Relaxed structures from a DFT study of interstitial H in amorphous In-Sn-Zn oxide (In:Sn:Zn = 3:1:2)

They can include metastable forms and reference structures, such as a clean host or a free molecule. Learned potentials proposed many of the starting structures, and made any amorphous part.

A periodic cell (HIn30O85Sn10Zn20, charge -1), relaxed in HSE06:
146
Lattice="12.2868 0 0 0 12.2868 0 0 0 12.2868" pbc="T T T"
Zn 7.114 1.643 0.009
O 3.615 3.829 0.147
In 6.93 7.838 0.092
O 10.394 8.163 0.222
O 8.74 0.741 0.334
O 3.661 9.497 0.389
In 2.199 11.301 0.522
O 4.22 12.218 0.455
O 1.795 1.305 0.62
O 10.306 4.837 0.7
Zn 3.719 1.823 0.851
O 7.178 3.309 0.917
O 7.186 9.74 0.933
O 7.897 6.253 1.047
Zn 5.311 10.631 0.996
Zn 11.017 10.047 1.155
Zn 9.753 6.76 1.415
Sn 3.548 7.69 1.445
O 1.412 7.846 1.458
O 10.95 2.057 1.7
O 5.55 7.578 1.662
Zn 4.239 4.53 1.779
O 9.469 11.005 1.826
Zn 0.754 2.188 1.952
O 4.713 2.539 2.389
In 9.329 0.774 2.475
Sn 10.674 3.966 2.453
O 0.469 4.196 2.482
O 1.61 11.088 2.497
Zn 1.173 6.037 2.583
O 3.178 5.991 2.588
O 7.264 1.16 2.814
O 11.636 9.279 2.757
Sn 6.773 3.16 2.878
In 7.924 9.866 2.871
O 5.739 4.927 2.983
O 5.824 10.585 3.015
In 6.925 6.625 3.073
O 8.644 7.948 3.09
O 8.707 3.759 3.193
O 10.42 5.958 3.158
O 3.268 8.679 3.162
Sn 1.305 9.151 3.18
O 1.606 1.801 3.708
In 10.758 7.834 3.95
O 0.653 7.317 4.061
Zn 4.821 9.263 4.079
In 6.218 0.017 4.186
In 3.879 2.349 4.3
O 9.973 0.847 4.442
O 11.003 3.574 4.416
In 1.713 12.124 4.427
O 4.068 0.326 4.57
O 2.966 4.112 4.577
In 4.072 5.886 4.627
O 5.558 7.427 4.608
O 8.085 11.016 4.568
In 0.858 3.57 4.745
O 6.078 2.814 4.833
O 1.719 10.054 4.921
In 9.47 4.949 4.954
O 7.446 5.499 5.091
O 10.941 9.323 5.345
In 10.116 11.278 5.282
Zn 10.355 2.21 5.821
O 12.124 11.783 5.805
O 8.095 8.514 5.904
O 4.918 9.925 5.903
Zn 0.968 6.863 5.961
O 0.61 5.04 6.157
O 6.248 12.183 6.235
O 10.105 6.397 6.282
O 3.002 6.873 6.302
O 0.021 2.411 6.393
Sn 6.768 3.972 6.414
In 6.789 7.058 6.428
O 2.173 0.462 6.484
O 5.118 5.31 6.527
In 7.173 10.261 6.537
O 8.861 3.601 6.556
In 4.001 11.715 6.642
In 0.648 9.975 6.691
In 9.97 8.46 6.951
O 9.442 10.605 7.149
O 0.13 8.073 7.271
In 4.044 8.584 7.254
Sn 0.324 0.682 7.427
O 2.801 3.62 7.476
O 2.658 10.088 7.528
O 10.619 1.031 7.849
O 6.073 2.806 7.824
Zn 6.466 0.85 7.895
In 0.672 3.905 7.897
Sn 3.448 5.444 7.88
O 7.32 5.57 7.943
O 6.208 8.651 7.902
In 9.475 5.528 8.153
O 4.504 0.488 8.394
Zn 3.348 2.068 8.417
O 7.208 11.137 8.521
O 9.229 7.592 8.611
O 0.288 11.208 8.55
O 4.171 7.151 8.75
In 9.242 11.904 8.735
O 1.145 1.886 8.821
O 11.021 4.218 8.765
O 8.241 1.448 8.907
O 1.636 5.673 8.918
Zn 9.971 2.495 9.024
Zn 0.701 7.447 9.031
Zn 2.084 10.541 9.341
Zn 7.027 2.757 9.553
O 4.233 4.835 9.736
In 6.041 6.071 9.677
Sn 6.393 9.741 9.697
O 4.395 10.216 9.684
O 11.535 8.403 10.035
O 1.768 8.723 10.169
O 3.341 1.974 10.424
Sn 9.732 7.881 10.525
O 9.867 11.159 10.535
Zn 11.825 11.202 10.53
In 4.536 0.024 10.557
O 6.786 4.301 10.613
O 9.65 5.862 10.553
O 5.718 8.063 10.708
In 3.694 8.425 10.695
O 2.223 11.871 10.746
H 7.461 6.587 10.839
O 8.14 9.057 10.805
Sn 1.405 1.594 10.86
O 5.9 1.689 10.886
O 9.757 3.117 10.947
Zn 4.811 3.352 10.946
In 11.36 4.643 11.036
O 11.872 0.824 11.057
O 0.879 3.542 11.072
In 2.346 5.108 11.107
O 6.398 11.172 11.178
O 0.498 6.143 11.473
O 3.419 6.744 11.949
In 0.392 8.188 11.857
Zn 10.407 1.604 11.982
In 8.348 4.598 11.983
In 8.38 11.004 11.991
O 0.227 10.311 12.214

A periodic cell (HIn30O85Sn10Zn20, charge -1), relaxed in r2SCAN:
146
Lattice="12.2868 0 0 0 12.2868 0 0 0 12.2868" pbc="T T T"
O 3.652 3.81 0.055
In 6.869 7.971 0.204
O 8.839 0.81 0.342
O 10.474 8.34 0.27
O 4.209 12.267 0.388
O 7.005 3.309 0.535
O 3.653 9.547 0.475
In 2.171 11.343 0.517
O 1.746 1.305 0.588
Zn 3.675 1.859 0.765
O 10.42 5.117 0.843
O 7.886 6.3 0.913
O 7.067 9.931 0.954
Zn 5.243 10.766 1.127
Zn 11.018 10.183 1.202
Zn 9.713 6.917 1.373
Sn 3.573 7.693 1.476
O 1.432 7.878 1.477
Zn 4.288 4.559 1.655
O 11.107 2.086 1.758
O 5.578 7.646 1.805
Zn 0.8 2.263 1.947
O 9.446 11.083 1.857
O 4.631 2.545 2.305
In 9.261 0.988 2.505
Sn 10.669 4.015 2.488
O 0.477 4.259 2.531
O 3.206 5.948 2.536
O 1.667 11.098 2.512
O 7.109 1.021 2.633
Sn 6.705 3.033 2.579
Zn 1.2 6.055 2.585
O 8.752 3.239 2.711
O 5.845 4.87 2.791
O 11.66 9.401 2.8
O 8.662 8.024 2.922
In 7.88 9.96 2.864
In 7.026 6.558 3.1
O 5.738 10.596 3.077
Sn 1.334 9.171 3.21
O 3.267 8.567 3.263
O 10.233 5.931 3.38
O 1.603 1.839 3.696
In 10.735 7.888 3.858
O 0.625 7.326 4.045
Zn 4.873 9.171 4.072
In 6.133 0.083 4.176
In 3.84 2.381 4.253
O 9.925 0.791 4.448
O 10.933 3.521 4.411
In 1.655 12.162 4.412
O 3.959 0.333 4.534
O 2.909 4.143 4.564
In 4.039 5.894 4.596
O 5.609 7.345 4.625
O 8.024 10.996 4.624
O 6.064 2.721 4.665
In 0.814 3.567 4.751
O 7.61 5.44 4.931
O 1.75 10.086 4.953
In 9.69 4.99 5.276
In 10.074 11.213 5.264
O 10.92 9.252 5.38
Zn 10.256 2.115 5.835
O 12.078 11.77 5.769
O 8.133 8.44 5.87
O 4.881 9.82 5.888
Zn 0.933 6.864 5.955
O 0.415 5.071 6.104
Sn 6.822 3.882 6.239
O 6.1 12.079 6.183
O 2.967 6.832 6.277
O 12.223 2.419 6.385
O 8.814 3.366 6.363
O 5.087 5.171 6.431
In 6.849 6.964 6.405
O 2.105 0.498 6.508
In 7.158 10.201 6.515
In 3.883 11.616 6.54
In 0.601 9.961 6.682
O 10.116 6.292 6.757
In 9.978 8.393 7.039
O 9.426 10.56 7.18
O 0.135 8.056 7.29
In 4.029 8.54 7.263
Sn 0.228 0.682 7.405
O 2.666 3.577 7.382
O 2.626 10.052 7.54
O 6.241 2.606 7.664
O 7.349 5.426 7.72
Zn 6.199 0.691 7.844
Sn 3.408 5.369 7.805
O 10.537 1.045 7.862
In 0.536 3.959 7.884
O 6.216 8.69 7.954
O 4.316 0.426 8.321
Zn 3.109 1.95 8.266
O 0.234 11.199 8.525
O 7.178 11.27 8.456
In 9.319 5.566 8.599
O 9.047 7.772 8.748
O 1.052 1.904 8.806
O 4.068 7.126 8.762
In 9.269 11.864 8.792
O 1.593 5.671 8.86
O 11.004 4.194 8.956
Zn 0.747 7.449 9.047
Zn 7.293 2.522 9.224
Zn 2.057 10.577 9.31
Zn 10.282 2.371 9.443
O 4.109 4.733 9.686
Sn 6.424 9.823 9.71
O 4.412 10.287 9.722
O 8.646 1.308 9.785
H 7.262 4.764 9.84
In 5.789 6.241 9.755
O 8.026 4.158 9.966
O 11.623 8.471 10.008
O 1.783 8.777 10.19
O 3.292 1.905 10.349
In 4.534 0.064 10.506
O 9.894 10.785 10.513
Zn 11.835 11.166 10.497
O 5.945 1.815 10.565
Sn 9.787 8.19 10.558
O 9.717 6.122 10.722
O 2.128 11.871 10.727
Sn 1.347 1.602 10.83
Zn 4.704 3.239 10.766
O 5.707 8.177 10.792
In 3.684 8.555 10.784
O 11.754 0.852 10.872
O 8.039 9.036 10.982
O 0.927 3.565 11.123
In 11.464 4.795 11.133
In 2.399 5.13 11.07
O 6.505 11.357 11.075
O 10.066 3.229 11.327
O 0.624 6.238 11.483
Zn 7.394 1.667 11.777
In 0.41 8.274 11.891
O 3.532 6.764 11.951
In 8.413 11.088 12.05
In 8.528 4.578 12.067
Zn 10.588 1.595 12.18
O 0.222 10.404 12.247

A periodic cell (HIn30O85Sn10Zn20, charge -1), relaxed in HSE06:
146
Lattice="12.2868 0 0 0 12.2868 0 0 0 12.2868" pbc="T T T"
O 3.625 3.815 0.084
In 6.887 7.994 0.208
O 8.845 0.793 0.345
O 10.467 8.308 0.266
O 4.204 12.255 0.386
O 7.07 3.285 0.527
O 3.635 9.549 0.504
In 2.157 11.35 0.525
O 1.749 1.307 0.592
Zn 3.671 1.846 0.787
O 10.396 5.071 0.825
O 7.892 6.318 0.868
O 7.079 9.94 0.952
Zn 5.235 10.753 1.141
Zn 11.012 10.152 1.202
Zn 9.71 6.882 1.379
Sn 3.578 7.69 1.488
O 1.447 7.867 1.476
O 11.102 2.09 1.749
Zn 4.293 4.557 1.679
O 5.579 7.654 1.794
O 9.445 11.069 1.848
Zn 0.791 2.249 1.956
O 4.659 2.541 2.302
In 9.26 0.979 2.494
Sn 10.674 4.003 2.474
O 0.477 4.258 2.53
O 1.656 11.098 2.515
Sn 6.736 3.03 2.563
O 3.227 5.961 2.567
Zn 1.213 6.056 2.594
O 7.119 1.025 2.673
O 8.771 3.218 2.741
O 5.907 4.86 2.715
O 11.672 9.36 2.783
O 8.632 8.016 2.937
In 7.893 9.955 2.86
In 6.996 6.572 3.098
O 5.748 10.572 3.084
Sn 1.334 9.17 3.205
O 10.241 5.943 3.336
O 3.259 8.59 3.251
O 1.601 1.832 3.705
In 10.746 7.877 3.855
O 0.633 7.331 4.051
Zn 4.859 9.162 4.098
In 6.135 0.047 4.173
In 3.882 2.381 4.245
O 9.951 0.764 4.416
O 10.954 3.565 4.401
In 1.654 12.162 4.415
O 3.972 0.344 4.54
O 2.936 4.123 4.56
O 5.58 7.32 4.627
O 8.023 10.973 4.626
O 6.062 2.771 4.652
In 0.83 3.561 4.745
In 4.013 5.893 4.654
O 7.59 5.451 4.902
O 1.715 10.095 4.943
In 9.648 5.001 5.225
In 10.057 11.215 5.283
O 10.861 9.248 5.353
Zn 10.28 2.13 5.762
O 12.055 11.759 5.796
O 8.069 8.423 5.913
O 4.856 9.81 5.91
Zn 0.926 6.869 5.969
O 0.495 5.054 6.103
Sn 6.841 3.884 6.221
O 6.093 12.056 6.173
O 8.818 3.352 6.276
O 2.978 6.841 6.32
O 12.228 2.411 6.38
In 6.809 6.931 6.424
O 2.087 0.458 6.496
O 5.102 5.196 6.47
In 7.141 10.196 6.532
In 3.878 11.614 6.546
O 10.152 6.305 6.676
In 0.616 9.983 6.694
In 9.939 8.397 7.004
O 9.405 10.564 7.184
O 0.133 8.09 7.277
In 4.041 8.545 7.318
Sn 0.222 0.682 7.41
O 2.692 3.601 7.414
O 6.271 2.595 7.621
O 7.439 5.386 7.646
O 2.634 10.047 7.55
Zn 6.193 0.688 7.826
Sn 3.406 5.394 7.849
O 10.547 1.032 7.894
In 0.562 3.957 7.876
O 6.2 8.728 7.981
O 4.313 0.432 8.314
Zn 3.112 1.962 8.292
In 9.375 5.572 8.537
O 0.25 11.208 8.529
O 7.174 11.274 8.46
O 9.111 7.733 8.733
O 1.062 1.896 8.803
O 4.093 7.115 8.796
In 9.251 11.876 8.797
O 11.023 4.207 8.922
O 1.575 5.691 8.854
Zn 0.743 7.477 9.033
Zn 7.253 2.577 9.222
Zn 2.053 10.585 9.319
Zn 10.252 2.39 9.406
O 4.027 4.72 9.73
H 7.317 4.833 9.687
Sn 6.415 9.838 9.719
O 4.406 10.318 9.747
O 8.604 1.332 9.755
O 8.03 4.208 9.91
In 5.681 6.205 10.006
O 11.62 8.464 10.038
O 1.786 8.774 10.204
O 3.286 1.884 10.369
In 4.541 0.074 10.515
O 9.882 10.832 10.514
Zn 11.829 11.173 10.516
O 5.93 1.83 10.56
Sn 9.79 8.144 10.562
O 9.741 6.1 10.698
O 2.111 11.87 10.748
Sn 1.346 1.595 10.835
Zn 4.674 3.236 10.805
O 5.686 8.252 10.843
In 3.673 8.607 10.828
O 11.775 0.848 10.905
O 8.057 9.021 10.954
O 0.918 3.555 11.111
In 11.459 4.778 11.123
In 2.371 5.128 11.104
O 6.524 11.364 11.069
O 10.048 3.231 11.279
O 0.611 6.216 11.519
Zn 7.431 1.665 11.724
In 0.409 8.258 11.898
In 8.509 4.603 12.011
O 3.547 6.775 11.953
In 8.418 11.083 12.045
Zn 10.572 1.615 12.164
O 0.226 10.379 12.255

A periodic cell (HIn30O85Sn10Zn20, charge -1), relaxed in r2SCAN:
146
Lattice="12.2868 0 0 0 12.2868 0 0 0 12.2868" pbc="T T T"
O 8.802 0.834 0.12
O 3.65 3.852 0.121
In 6.891 7.952 0.278
O 10.474 8.199 0.285
O 3.691 9.472 0.489
In 2.181 11.289 0.548
O 4.241 12.229 0.459
O 1.783 1.248 0.638
O 6.94 3.236 0.66
O 10.269 4.848 0.655
Zn 3.662 1.853 0.767
O 7.875 6.247 0.914
O 7.009 9.919 0.953
Zn 11.024 10.126 1.177
Zn 5.201 10.718 1.236
Zn 9.732 6.753 1.355
O 11.059 2.118 1.52
Sn 3.561 7.655 1.544
O 1.418 7.832 1.53
O 9.415 11.044 1.7
Zn 4.269 4.519 1.784
O 5.569 7.561 1.825
Zn 0.722 2.156 1.937
In 9.272 0.939 2.28
O 4.594 2.502 2.312
Sn 10.637 3.949 2.415
O 7.143 0.874 2.485
O 0.45 4.218 2.537
O 1.648 11.063 2.538
O 3.185 5.929 2.647
Zn 1.169 6.032 2.616
Sn 6.697 2.915 2.658
O 8.767 3.119 2.788
O 11.62 9.363 2.789
O 5.848 4.767 2.918
O 8.643 8.027 2.923
In 7.872 9.961 2.856
In 7.029 6.491 3.115
O 10.28 5.893 3.162
Sn 1.29 9.145 3.246
O 5.755 10.555 3.153
O 3.249 8.599 3.29
O 1.559 1.803 3.7
In 10.677 7.839 3.853
O 10.288 0.628 4.067
O 0.568 7.3 4.068
Zn 4.859 9.137 4.142
In 6.187 0.076 4.22
In 3.891 2.284 4.276
O 10.929 3.55 4.402
In 1.692 12.131 4.455
O 3.952 0.233 4.57
O 6.09 2.301 4.573
O 3.001 4.059 4.641
O 5.588 7.303 4.627
O 8.058 11.052 4.6
In 0.899 3.588 4.715
In 4.047 5.859 4.731
O 7.766 5.511 4.856
O 1.706 10.063 4.984
In 10.146 11.182 5.14
In 9.692 4.97 5.276
O 10.953 9.254 5.323
Zn 10.65 1.91 5.422
O 8.052 8.427 5.907
O 4.947 9.882 5.931
O 12.079 11.798 5.873
Zn 0.868 6.894 5.987
O 0.503 5.047 6.104
Sn 7.808 2.338 6.327
In 6.864 6.759 6.339
O 2.899 6.911 6.324
O 6.198 12.206 6.335
O 0.006 2.374 6.377
O 10.218 6.474 6.52
In 7.136 10.19 6.517
O 2.148 0.478 6.552
In 3.97 11.689 6.625
O 5.049 5.399 6.683
In 0.658 9.983 6.758
In 9.937 8.523 6.97
O 9.185 3.802 7.106
H 5.793 3.937 7.077
O 9.461 10.667 7.065
O 0.146 8.093 7.345
In 4.082 8.556 7.295
O 6.207 3.092 7.425
Sn 0.318 0.675 7.505
O 2.739 3.607 7.474
O 2.699 10.093 7.591
In 0.637 3.945 7.884
Sn 3.365 5.465 7.881
O 6.189 8.635 7.999
O 10.662 1.081 8.066
O 7.372 5.827 8.122
Zn 6.323 0.512 8.263
O 4.404 0.469 8.436
O 8.026 1.522 8.415
In 9.444 5.697 8.381
Zn 3.231 2.05 8.457
O 7.292 11.059 8.52
O 0.298 11.183 8.601
O 9.212 7.857 8.725
In 9.272 11.936 8.686
Zn 10.002 2.76 8.781
O 1.15 1.92 8.862
O 11.167 4.428 8.915
O 1.595 5.686 8.943
O 4.04 7.188 8.859
Zn 0.742 7.477 9.088
Zn 6.996 3.045 9.248
Zn 2.097 10.496 9.394
In 5.89 6.134 9.5
O 4.163 4.779 9.712
Sn 6.468 9.676 9.743
O 4.471 10.147 9.821
O 11.631 8.52 10.093
O 1.831 8.716 10.257
O 5.982 1.768 10.491
O 3.346 1.953 10.505
O 6.784 4.495 10.497
O 9.834 11 10.45
Zn 11.797 11.112 10.519
O 9.558 6.017 10.613
Sn 9.812 8.059 10.595
In 4.512 12.275 10.6
O 9.652 3.162 10.777
O 5.854 7.842 10.768
In 3.768 8.377 10.786
O 2.255 11.844 10.759
Sn 1.38 1.575 10.897
Zn 4.862 3.366 10.938
O 11.87 0.74 11.037
O 8.1 9.003 11.024
O 6.513 11.319 11.026
In 11.361 4.706 11.051
In 2.349 5.085 11.135
O 0.849 3.515 11.2
O 0.52 6.164 11.516
Zn 10.462 1.708 11.821
Zn 7.157 1.609 11.943
In 8.31 4.544 11.941
In 0.454 8.209 11.93
O 3.447 6.715 12.035
In 8.385 11.056 12.01
O 0.242 10.339 12.252

A periodic cell (HIn30O85Sn10Zn20, charge -1), relaxed in HSE06:
146
Lattice="12.2868 0 0 0 12.2868 0 0 0 12.2868" pbc="T T T"
O 8.806 0.822 0.12
O 3.65 3.868 0.119
In 6.889 7.957 0.274
O 10.469 8.193 0.277
O 3.689 9.465 0.496
In 2.178 11.295 0.542
O 4.232 12.227 0.451
O 1.778 1.26 0.636
O 6.978 3.225 0.66
O 10.267 4.833 0.657
Zn 3.654 1.857 0.762
O 7.873 6.255 0.883
O 7.013 9.911 0.947
Zn 11.022 10.103 1.168
Zn 5.195 10.712 1.232
Zn 9.726 6.738 1.336
O 11.049 2.126 1.538
Sn 3.56 7.658 1.547
O 1.427 7.838 1.524
O 9.409 11.032 1.684
Zn 4.287 4.524 1.786
O 5.565 7.55 1.811
Zn 0.709 2.145 1.944
In 9.27 0.932 2.27
O 4.604 2.507 2.296
Sn 10.632 3.954 2.423
O 7.155 0.87 2.489
O 1.663 11.058 2.528
O 0.439 4.221 2.559
Zn 1.174 6.038 2.608
Sn 6.716 2.903 2.651
O 3.194 5.934 2.655
O 8.778 3.105 2.793
O 11.637 9.352 2.775
In 7.87 9.962 2.845
O 5.894 4.75 2.884
O 8.62 8.027 2.923
In 7.022 6.49 3.105
O 10.283 5.9 3.151
Sn 1.294 9.147 3.234
O 5.76 10.557 3.151
O 3.242 8.604 3.284
O 1.524 1.793 3.713
In 10.683 7.84 3.816
O 10.268 0.587 4.05
O 0.571 7.31 4.058
Zn 4.862 9.129 4.135
In 6.201 0.069 4.223
In 3.928 2.286 4.256
O 10.922 3.571 4.409
In 1.714 12.13 4.443
O 6.088 2.277 4.544
O 3.942 0.247 4.577
O 3.018 4.039 4.634
O 5.573 7.268 4.612
O 8.042 11.027 4.6
In 0.915 3.589 4.716
In 4.019 5.858 4.749
O 7.781 5.516 4.841
O 1.657 10.08 4.968
In 10.113 11.169 5.159
Zn 10.727 1.878 5.341
In 9.689 4.97 5.291
O 10.872 9.234 5.293
O 7.987 8.409 5.939
O 4.916 9.861 5.925
O 12.028 11.79 5.909
Zn 0.869 6.898 5.977
O 0.539 5.038 6.102
In 6.845 6.713 6.314
O 2.909 6.904 6.338
O 6.166 12.163 6.326
O 0.01 2.369 6.382
Sn 7.851 2.36 6.365
O 2.117 0.423 6.543
O 10.214 6.464 6.53
In 7.1 10.176 6.54
In 3.961 11.681 6.621
O 5.039 5.39 6.682
In 0.672 10.012 6.77
In 9.881 8.508 6.938
O 9.174 3.832 7.144
H 5.796 3.935 7.071
O 9.428 10.652 7.069
O 0.17 8.122 7.316
In 4.079 8.556 7.305
O 6.225 3.103 7.418
Sn 0.305 0.672 7.512
O 2.743 3.623 7.5
O 2.71 10.09 7.596
In 0.65 3.956 7.886
Sn 3.373 5.472 7.898
O 6.158 8.702 8.03
O 10.668 1.069 8.112
O 7.366 5.884 8.131
Zn 6.317 0.506 8.233
O 4.397 0.467 8.431
O 8.02 1.52 8.403
In 9.441 5.709 8.391
Zn 3.222 2.049 8.469
O 7.292 11.073 8.535
O 0.316 11.192 8.611
O 9.259 7.855 8.725
In 9.266 11.927 8.68
Zn 10.037 2.769 8.79
O 1.153 1.912 8.858
O 11.188 4.442 8.916
O 1.607 5.699 8.947
O 4.058 7.191 8.856
Zn 0.749 7.498 9.06
Zn 6.986 3.038 9.253
Zn 2.107 10.499 9.406
In 5.896 6.146 9.515
O 4.173 4.801 9.719
Sn 6.458 9.705 9.763
O 4.468 10.169 9.875
O 11.64 8.475 10.11
O 1.845 8.712 10.258
O 9.835 11.017 10.448
O 5.972 1.778 10.5
O 3.342 1.953 10.512
O 6.798 4.506 10.491
Zn 11.798 11.147 10.532
In 4.505 0.002 10.603
O 9.569 6.019 10.61
Sn 9.817 8.054 10.597
O 9.669 3.177 10.779
O 5.854 7.856 10.772
In 3.773 8.383 10.799
O 2.247 11.858 10.769
Sn 1.383 1.585 10.897
Zn 4.86 3.381 10.94
In 11.371 4.716 11.05
O 8.106 9.002 11.01
O 6.525 11.333 11.039
O 11.881 0.764 11.057
In 2.349 5.095 11.145
O 0.858 3.523 11.176
O 0.528 6.148 11.559
Zn 10.458 1.72 11.832
Zn 7.154 1.596 11.949
In 8.317 4.543 11.934
In 0.468 8.201 11.92
O 3.441 6.727 12.04
In 8.392 11.049 12.005
O 0.25 10.329 12.245

A periodic cell (In30O85Sn10Zn20), relaxed in r2SCAN:
145
Lattice="12.2868 0 0 0 12.2868 0 0 0 12.2868" pbc="T T T"
O 3.558 3.846 0.14
In 6.864 8.013 0.212
O 8.781 0.864 0.258
O 10.467 8.28 0.27
O 3.677 9.518 0.426
O 4.23 12.252 0.429
In 2.159 11.355 0.505
O 1.798 1.31 0.566
O 6.963 3.33 0.726
O 10.305 4.949 0.698
Zn 3.697 1.851 0.814
O 7.869 6.342 0.908
O 6.985 10.001 0.907
Zn 11 10.214 1.164
Zn 5.152 10.742 1.247
Zn 9.725 6.828 1.343
Sn 3.558 7.734 1.514
O 1.418 7.893 1.504
O 11.068 2.13 1.619
Zn 4.189 4.576 1.76
O 5.567 7.706 1.794
O 9.399 11.115 1.787
Zn 0.79 2.271 1.872
In 9.253 1.037 2.422
O 4.611 2.555 2.357
Sn 10.67 4.012 2.428
O 0.478 4.263 2.495
O 1.643 11.142 2.521
O 3.176 6.032 2.634
Zn 1.178 6.083 2.622
O 7.13 1.078 2.735
Sn 6.686 3.118 2.703
O 8.765 3.27 2.845
O 5.771 4.945 2.824
O 11.647 9.457 2.763
In 7.841 10.015 2.818
O 8.631 8.101 2.893
In 6.983 6.635 3.091
O 5.758 10.657 3.149
O 10.272 5.976 3.189
Sn 1.31 9.204 3.219
O 3.278 8.723 3.253
O 1.607 1.826 3.671
In 10.676 7.943 3.783
O 0.572 7.367 4.047
Zn 4.851 9.276 4.184
O 9.978 0.761 4.346
In 3.791 2.328 4.277
In 6.299 0.078 4.373
O 10.963 3.608 4.391
In 1.448 12.17 4.429
O 5.961 2.861 4.647
O 2.945 4.138 4.573
In 0.85 3.613 4.729
In 4.059 5.915 4.682
O 5.572 7.45 4.651
O 7.968 10.908 4.711
O 4.251 0.401 4.836
O 7.633 5.483 4.776
O 1.711 10.121 4.972
In 9.584 5.006 5.132
O 10.935 9.279 5.314
In 10.056 11.221 5.257
Zn 10.379 2.109 5.683
O 12.025 11.79 5.823
Zn 0.899 6.916 5.948
O 8.207 8.195 5.889
O 5.096 10.113 6.011
O 7.044 0.834 6.221
O 0.604 5.077 6.151
O 12.245 2.414 6.341
Sn 7.003 2.857 6.31
In 6.839 6.686 6.338
O 2.905 6.998 6.284
O 2.046 0.494 6.439
O 8.915 3.334 6.4
In 7.293 9.918 6.533
O 5.031 5.471 6.611
O 10.2 6.241 6.625
In 0.61 9.985 6.724
In 3.78 11.692 6.693
In 10.089 8.351 6.978
O 9.479 10.502 7.151
O 0.084 8.082 7.324
In 4.132 8.579 7.254
O 2.759 3.606 7.45
Sn 0.26 0.718 7.456
O 2.66 10.044 7.562
Sn 3.338 5.483 7.814
O 10.555 1.029 7.877
O 5.878 2.829 7.923
In 0.6 3.918 7.893
O 6.244 8.497 7.935
O 7.394 5.552 8.039
Zn 6.47 0.638 8.125
O 7.177 11.05 8.318
O 4.534 0.434 8.352
Zn 3.783 2.318 8.399
In 9.414 5.676 8.489
O 0.295 11.213 8.554
O 9.166 7.827 8.719
In 9.212 11.888 8.676
O 0.931 1.985 8.843
O 4.045 7.179 8.805
O 10.971 4.241 8.856
O 1.562 5.68 8.904
O 8.182 1.481 8.993
Zn 9.958 2.503 9.055
Zn 0.713 7.467 9.096
In 5.899 6.058 9.435
Zn 2.057 10.49 9.383
Zn 7.016 2.924 9.537
O 4.139 4.791 9.7
Sn 6.459 9.676 9.665
O 4.469 10.106 9.72
O 11.612 8.587 10.048
O 1.823 8.716 10.233
O 3.338 1.999 10.325
In 4.53 0.012 10.545
O 9.82 11.018 10.465
Zn 11.783 11.168 10.489
O 6.807 4.535 10.566
O 9.588 6.055 10.647
Sn 9.804 8.118 10.579
O 5.87 7.818 10.681
In 3.773 8.356 10.727
O 2.279 11.878 10.7
Sn 1.397 1.625 10.792
O 5.866 1.783 10.783
O 6.538 11.33 10.884
O 11.865 0.787 11.027
O 9.714 3.189 10.979
Zn 4.787 3.405 10.988
O 8.08 9.047 10.979
In 11.346 4.704 11.052
In 2.323 5.129 11.098
O 0.845 3.56 11.171
O 0.484 6.228 11.409
In 0.435 8.265 11.91
Zn 10.496 1.684 11.968
In 8.329 4.609 12.012
O 3.447 6.733 12.026
In 8.355 11.125 11.993
Zn 7.154 1.657 12.105
O 0.227 10.399 12.228
